crystal; space group; system; method; hole transport effective mass m*σ from HSE06 bands [mₑ]
SnP2Se6; R3; -; a thermal average over PBEsol's bands (fitted to HSE06's, with spin-orbit coupling); 0.993
MgAl2SiN4; Pmn21; carriers: holes; a thermal average over PBEsol's bands (fitted to HSE06's); 1.749